DFT results

compound & space group & case & theory & migration barrier for F by vacancies along the easiest path, by a learned potential [eV] \\
\hline
monoclinic TlCrF4 & C2/c, No. 15 & ion: F, by: vacancy, directions: 1 & a learned potential (on structures that it relaxed and DFT didn't) & 0.327 \\